Simulation summary

| Crystal | Symmetry | System | Functional | Result |
|---|---|---|---|---|
| RbYAl8 | C2/m | +1.5% (010) biaxial strain, out-of-plane dimension fixed | LDA | average nearest-neighbor distance 2.743 Å; shortest Rb–neighbor distance in the first coordination shell 3.411 Å; distance from rubidium to the furthest atom in its first coordination sphere 4.350 Å |
| ordered W0.5Mo0.5N | P-3m1 | +1.5% shear deformation between [0001] and [1-100] | GGA-PBE | average nearest-neighbor distance 2.172 Å; shortest W–neighbor distance in the first coordination shell 2.168 Å; distance from tungsten to the furthest atom in its first coordination sphere 2.190 Å |
| Cu2PbGeS4 | I-4 | +2.4% (001) biaxial strain, out-of-plane dimension fixed | r²SCAN | average nearest-neighbor distance 2.383 Å; shortest Cu–neighbor distance in the first coordination shell 2.356 Å; distance from copper to the furthest atom in its first coordination sphere 2.430 Å |
| HfMoS4 | - | free-standing 2D crystal, under an in-plane biaxial strain of +2.25% | GGA-PBEsol | average nearest-neighbor distance 2.450 Å; distance between the outermost atomic planes 3.100 Å; shortest Hf–neighbor distance in the first coordination shell 2.515 Å; distance from hafnium to the furthest atom in its first coordination sphere 2.589 Å |